First-principles data

r2SCAN+rVV10 gives the reaction AlMe3 → AlMe2* + Me* (dissociative adsorption) on bare RuO2(110) (1.18 nm² cell) (remark: this method missed its lab check on barriers; no saddle was found; r2SCAN+rVV10's magnetism here may be an artefact) a reaction barrier referenced to the starting point of the path of 0.00 eV.
HSE06-D3(BJ)//r2SCAN+rVV10 predicts that the reaction Si2H6(g) → SiH3* + SiH3* (dissociative adsorption; SiH3 goes to the Ga atom and SiH3 to the As atom) at the two atoms of one dimer (bare Ga and bare As) on bare GaAs(001)-c(4×4)α (site: central dimer of a block, cell area: 1.28 nm²) (remark: r2SCAN+rVV10 missed its lab check on barriers) has a forward reaction barrier from the adsorbed state of 1.30 eV, a transition-state energy relative to the separated reactants of 0.54 eV, a ΔE‡_rev of 1.69 eV and a maximum uphill energy along the reaction pathway, from any state to any later one of 1.30 eV.
HSE06-D3(BJ)//r2SCAN+rVV10 with a CCSD(T) cluster correction gives the etch step (*N)2(*NH)Si(OCH3) + H2O(g) → (*N)2(*NH)Si(OH) + CH3OH(g) (H2O replacing OCH3) on β-Si3N4(0001) with 6.0 NH2 and 6.0 NH per nm² (1.50 nm² cell) (remark: r2SCAN+rVV10 missed its lab check on barriers; a lower path may exist) a ΔE‡ relative to the adsorbed reactants of 2.71 eV, a transition-state energy relative to the separated reactants of 2.24 eV and an energy barrier for the back reaction from the adsorbed product complex of 3.00 eV.
HSE06-D3(BJ)//r2SCAN+rVV10 predicts that the etch step *TiF + *O + HF(g) + HF(g) → *TiF-F + *O-H + HF(g) (HF splitting its H-F bond over TiF and O, with a second HF as the proton's relay) on (001) face of fluorinated anatase TiO₂ with a terminal F coverage of 4.7 per nm² (surface unit cell of 1.28 nm²) (remark: not checked against measurements; a higher saddle may lie on the way; the saddle covers only a later part of the step) has an intrinsic barrier from the adsorbed state of 0.48 eV, a transition-state energy relative to the separated reactants of -0.62 eV and a max_(i<j) (E_j − E_i) along the reaction path, including desorption of 0.64 eV.
HSE06-D3(BJ)//r2SCAN+rVV10 with a ωB97M-V cluster correction predicts that the reaction I* + H* → HI(g) (recombinative desorption) at the two atoms of one dimer (Ge-I and Ge-H) on otherwise chlorine-terminated Ge(001) 2x1 surface (surface cell area 2.56 nm²) (remark: r2SCAN+rVV10 missed its lab check on barriers; the saddle covers only part of the step) has a forward activation energy of 1.69 eV, a reverse barrier height with respect to the products in their adsorbed state of 0.32 eV and a ΔE‡_overall, largest rise from any state to a subsequent one, desorption step included of 2.35 eV.
HSE06-D3(BJ)//r2SCAN+rVV10 predicts that the reaction O-Co(MeCp)* + H2O → O-Co(OH)* + MeCpH (co-reactant's ligand exchange; following O-H* + Co(MeCp)2 → O-Co(MeCp)* + MeCpH; the grafted Co is bonded to one O and one OH of the surface) on alpha-cristobalite SiO₂ (101) surface, single silanol coverage 4.9 /nm² (surface cell area 1.63 nm²) (remark: r2SCAN+rVV10 missed its lab check on barriers; a higher saddle may lie on the way; a spin crossing wasn't calculated; the reference surface relaxed to a lower form) has a forward reaction barrier from the adsorbed state of 0.82 eV, a transition-state energy relative to the separated reactants of 0.38 eV, a reverse barrier height with respect to the products in their adsorbed state of 0.80 eV and a ΔE‡_overall, largest rise from any state to a subsequent one, desorption step included of 1.12 eV.
rev-vdW-DF2//r2SCAN+rVV10 gives the reaction B(CH3)3(g) → B(CH3)2* + CH3* (dissociative adsorption) at the two atoms of one dimer (bare Si and bare Si) on silicon (001)-2x1 passivated with chlorine except at the sites involved (2.36 nm² surface cell) (remark: r2SCAN+rVV10 missed its lab check on barriers) a barrier height ΔE‡ referenced to the adsorbed reactant state of 0.08 eV, a transition-state energy relative to the separated reactants of -0.32 eV, a barrier ΔE‡ to the back reaction of 1.77 eV and a maximum cumulative rise in energy from any state to a later one on the reaction profile, net of any dips of 0.08 eV.
r2SCAN+rVV10 predicts that the reaction O-H* + SiH3(NiPr2) → O-SiH3* + HNiPr2 (first ligand exchange) on hydroxylated HfO₂(001) of the monoclinic phase, with 7.6 bridging OH groups per nm² (1.06 nm² surface cell) (remark: this method missed its lab check on barriers; other bonds change too) has an activation energy from an intermediate of 0.31 eV, a transition-state energy relative to the separated reactants of -1.01 eV, a back-reaction barrier from the surface-bound products of 0.62 eV and an effective activation barrier E_eff (maximum height of any state above any preceding state, desorption included) of 0.78 eV.
RPBE//r2SCAN+rVV10 predicts that the reaction CH3* + H* → CH4(g) (recombinative desorption) at two bonded surface atoms (In-CH3 and P-H) on otherwise clean InP(110) surface (surface cell area 1.47 nm²) (remark: r2SCAN+rVV10 missed its lab check on barriers; a higher saddle may lie on the way) has a forward activation energy of 1.75 eV and a reverse barrier height with respect to the products in their adsorbed state of 2.14 eV.
RPBE//r2SCAN+rVV10 predicts that the reaction SiH2Cl2 → SiH2Cl* + Cl* (dissociative adsorption) on uncovered TiN(100) surface (surface cell area 1.16 nm²) (remark: r2SCAN+rVV10 missed its lab check on barriers; its electronic state is in doubt) has a forward reaction barrier from the adsorbed state of 0.26 eV, a transition-state energy relative to the separated reactants of -0.01 eV and a ΔE‡_rev of 0.30 eV.
r2SCAN+rVV10 predicts that the reaction N2H4(g) + Cl* → N2H3* + HCl(g) (exchange with a surface group; the molecule's H atom bonds to the surface group's Cl atom, and the rest of the molecule stays on the surface) at a surface Ga atom on otherwise clean GaN(10-10) (a neighbouring N bears H, 1.32 nm² cell) (remark: not checked against measurements; a lower path may exist; the products lie above the transition state; the saddle covers only part of the step; the saddle may be that of another motion) has a forward reaction barrier from the adsorbed state of 1.73 eV, a transition-state energy relative to the separated reactants of -0.63 eV and a ΔE‡_overall, largest rise from any state to a subsequent one, desorption step included of 2.77 eV.
r2SCAN+rVV10 predicts that the reaction Ti-O + NH3 → Ti-NH2 + H-O of one molecule with one Ti-O bond in amorphous SrTiO3 (at the bond with the lowest transition state found) (remark: barely checked against measurements; a learned potential made the glass; probably about 0.2 eV too low, to judge by coupled cluster on molecules; the search is unsure in glasses with a metal; the attacked bond doesn't fully break) has an activation energy relative to the molecule's lowest-energy state next to the bond of 0.17 eV.
RPBE//r2SCAN+rVV10 predicts that the ligand transfer F* + BCl3 → Cl* + BFCl2, which hands Cl to the added Al atom (originally bonded to 5 F; already with 1 Cl in place of as many F) on AlF₃/α-AlF₃(01-12) with one AlF₃ unit added (surface unit cell of 1.92 nm²) (remark: r2SCAN+rVV10 missed its lab check on barriers; a higher saddle may lie on the way; the barrier may be largely the molecule's release from another site; the saddle may be that of another motion) has an intrinsic barrier from the adsorbed state of 1.22 eV, a transition-state energy relative to the separated reactants of 1.38 eV, an energy barrier of the back reaction from the adsorbed products of 1.07 eV and a max_(i<j) (E_j − E_i) along the reaction path, including desorption of 1.38 eV.
r2SCAN+rVV10 gives the reaction N-H* + Ti(OiPr)4 → N-Ti(OiPr)3* + iPrOH (first ligand exchange) on AlN (10-10) facet with one Al–NH₂ bond per top Al and one N–H bond per top N (0.93 nm² surface cell) (remark: this method missed its lab check on barriers; crowded by its periodic images) a barrier height ΔE‡ referenced to the adsorbed reactant state of 0.61 eV, a transition-state energy relative to the separated reactants of -0.58 eV and a back-reaction barrier from the surface-bound products of 0.08 eV.
rev-vdW-DF2//r2SCAN+rVV10 gives the reaction N-TaCl4* + H → N-TaCl3* + HCl (ligand's removal by a hydrogen atom; following N-H* + TaCl5 → N-TaCl4* + HCl; the grafted Ta is bonded to one N of the surface) on θ-TaN(0001), with a full layer of NH in the places of the next N (0.89 nm² cell) (remark: not checked against measurements; its electronic state is in doubt) a forward reaction barrier from the adsorbed state of 0.05 eV and a transition-state energy relative to the separated reactants of -0.11 eV.
ωB97M-V//r2SCAN+rVV10 gives the ligand transfer O* + SiF4 → O-SiF3* + F*, which hands F to a top In atom (originally bonded to 5 O) on bare bixbyite In2O3(111) (1.78 nm² cell) (remark: not checked against measurements; a higher saddle may lie on the way; the ligand ends on another atom; the saddle covers only a later part of the step) an intrinsic barrier from the adsorbed state of 0.51 eV and a transition-state energy relative to the separated reactants of -0.85 eV.
HSE06-D3(BJ)//r2SCAN+rVV10 predicts that the reaction H2O(g) → OH* + H* (dissociative adsorption; OH goes to the Sn atom and H to the Ge atom) at neighbouring atoms of two dimers in one row (bare Ge and bare Sn) on clean Ge(001)-2×1 (2.56 nm² cell) (remark: r2SCAN+rVV10 missed its lab check on barriers) has a forward reaction barrier from the adsorbed state of 1.06 eV, a transition-state energy relative to the separated reactants of 0.47 eV and a ΔE‡_rev of 1.02 eV.
PBE0-D3(BJ) on r2SCAN+rVV10 geometries gives the reaction Si-N + HBr → Si-Br + H-N of one molecule with one Si-N bond in non-crystalline Hf₂Si₂O₅N₂ (at the bond with the lowest TS energy found) (remark: barely checked against measurements; a learned potential made the glass; probably about 0.2 eV too low, to judge by coupled cluster on molecules; the search is unsure in glasses with a metal; the molecule may have easier ways to react; the attacked bond doesn't fully break; a higher saddle may lie on the way; includes the molecule's move from another atom, where it may react more easily) an activation energy relative to the molecule's lowest-energy state next to the bond of 0.40 eV.
RPBE//r2SCAN+rVV10 gives the etch step *GaBr + HBr(g) → *GaBr-Br + H (on 1 As), where Br is shared with Ga (HBr splitting its H-Br bond; once the site has reacted with 1 HBr) on unpassivated In₀.₅Ga₀.₅As(110) surface (1.46 nm² supercell) (remark: not checked against measurements; a barrierless path may exist; a higher saddle may lie on the way; the alloy is an ordered stand-in; the molecule first splits at other atoms; the saddle covers only a later part of the step) a kinetic barrier from the starting point of the reaction pathway of 0.69 eV and a transition-state energy relative to the separated reactants of -0.10 eV.
ωB97M-V//r2SCAN+rVV10 predicts that the ligand transfer O* + SF4 → O-SF3* + F*, which hands F to a top La atom (originally bonded to 6 O) on clean hexagonal La₂O₃(0001) surface (surface unit cell of 1.20 nm²) (remark: not checked against measurements) has an intrinsic barrier from the adsorbed state of 0.01 eV, a transition-state energy relative to the separated reactants of -1.28 eV and an activation barrier in the reverse direction of 0.55 eV.
PBE0-D3(BJ) on r2SCAN+rVV10 geometries gives the reaction Si-H + HCl → Si-Cl + H2 of one molecule with one Si-H bond in a-Si:H (10% H, H₁₂Si₁₀₈ cell) (averaged over 3 representative bonds) (remark: barely checked against measurements; a learned potential made the glass; probably about 0.2 eV too low, to judge by coupled cluster on molecules) an activation energy relative to the molecule's lowest-energy state next to the bond of 0.31 eV.
RPBE//r2SCAN+rVV10 gives the reaction O-H* + ZrBr4 → O-ZrBr3* + HBr (first ligand exchange) on α-Al₂O₃(0001) hydroxylated to 15.3 bridging OH/nm² (1.37 nm² surface cell) (remark: r2SCAN+rVV10 missed its lab check on barriers; a higher saddle may lie on the way; no saddle was found) a barrier height ΔE‡ referenced to the adsorbed reactant state of 0.53 eV.
r2SCAN+rVV10 gives the etch step F2(g) → F (on 1 Ge) + F (on 1 Si) (F2 breaking its F-F bond) on unpassivated Si₀.₅Ge₀.₅(100), p(2×2) buckled-dimer reconstruction (1.22 nm² supercell) (remark: not checked against measurements; a spin crossing wasn't calculated; no saddle was found; one random arrangement of the alloy) a kinetic barrier from the starting point of the reaction pathway of 0.00 eV.